Within optB86b-vdW on r2SCAN geometries, Rh impurity in RuSi (Pm3̄m, #221) (element-rich limits at μi = μi(pure element) or where a vacancy formation energy reaches zero, other compounds neglected) (remark: the same calculation in r2SCAN missed its lab check; this route is in doubt) is found to have an equilibrium activation energy for diffusion by the Ru vacancy mechanism, relative to its most stable site (Ru-rich limit) of 4.96 eV, an activation energy for Si-vacancy-mediated diffusion at equilibrium under Ru-rich conditions, referenced to the most stable site of 3.67 eV, an activation energy for Ru-vacancy-mediated diffusion at equilibrium under Si-rich conditions, referenced to the most stable site of 4.36 eV and an equilibrium activation energy for diffusion by the Si vacancy mechanism, relative to its most stable site (Si-rich limit) of 5.47 eV. Within RPBE on r2SCAN geometries, dissolved Si in Ru2Al3 (I4/mmm) (rich limits set by the pure elements or spontaneous vacancies, ignoring other compounds) (remark: the same calculation in r2SCAN missed its lab check; may not be converged with the cell's size; this route is in doubt) is found to have an equilibrium activation energy for diffusion by the Ru vacancy mechanism, relative to its most stable site (Ru-rich limit) of 7.55 eV and an activation energy for Ru-vacancy-mediated diffusion at equilibrium under Al-rich conditions, referenced to the most stable site of 3.06 eV. Within PBEsol on r2SCAN geometries, Be impurity in RuTi (Pm3̄m, #221) (element-rich limits at μi = μi(pure element) or where a vacancy formation energy reaches zero, other compounds neglected) (remark: the same calculation in r2SCAN missed its lab check; this route is in doubt) is found to have an equilibrium activation energy for diffusion by the Ru vacancy mechanism, relative to its most stable site (Ru-rich limit) of 8.69 eV and an activation energy for Ru-vacancy-mediated diffusion at equilibrium under Ti-rich conditions, referenced to the most stable site of 5.11 eV. Bi impurity in RuAl (Pm3̄m, #221) (element-rich limits at μi = μi(pure element) or where a vacancy formation energy reaches zero, other compounds neglected) was studied in r2SCAN meta-GGA (remark: this method missed its lab check; may not be converged with the cell's size; this route is in doubt), where its equilibrium activation energy for diffusion by the Ru vacancy mechanism, relative to its most stable site (Ru-rich limit) equals 5.00 eV and its activation energy for Ru-vacancy-mediated diffusion at equilibrium under Al-rich conditions, referenced to the most stable site equals 2.49 eV.